compound, symmetry, theory, result
La2SeF4, R-3m, HSE06+D3, theoretical minimum direct band gap 4.32 eV; density ρ 6.29 g/cm^3; energy relative to competing phases -12 meV atom⁻¹
La3MgN, Pm-3m, GGA-PBEsol, shear modulus 36 GPa; Young's modulus 90 GPa
orthorhombic PbTi2O6, #60, r2SCANh, net spin moment 0.0 μ_B/atom
Hg2Zn2TeS3, C2, HSE06, theoretical minimum direct band gap 1.31 eV